Simulation summary

Task: estimate the DFT (r2SCAN) result for a pair made of a substitutional C impurity at the As site and H in an interstitial position in zinc blende aluminum arsenide (charge -2, C2v symmetry, local vibrational mode: the 7th highest of 14, mostly of atoms other than the defect's H and C) (remark: may lie within the host's longitudinal optical band).
Answer: harmonic wavenumber 423 1/cm

Q: What does LAK on r2SCAN geometries give for an O atom (bonded to 2 In and 2 Zn; 3.49 Å from the defect) at an O vacancy with one H 3.4 Å away (charge -1; as H on metal; the missing O was bonded to 1 Ga and 2 Zn; the metals nearest to the vacant site are Zn at 1.6 Å, Zn at 1.7 Å, Zn at 2.1 Å, Zn at 2.2 Å and Zn at 3.3 Å) in amorphous In-Ga-Zn oxide (In:Ga:Zn = 1:1:4) (remark: such values missed their lab check; a learned potential made the glass; it may ionize in a larger cell; metals trap two of the electrons, and in HSE06 such forms are almost never as stable as charge +1; includes a lasting rearrangement of the glass)?
A: The ¹⁷O quadrupolar coupling constant C_Q is -1.83 MHz.